Simulation summary

| formula | symmetry | system | theory | atomic volume [Å³ per atom] |
|---|---|---|---|---|
| Mg2Cd2HgTe5 | R3m | at 1.5 GPa | r²SCAN+rVV10+SOC | 32.9 |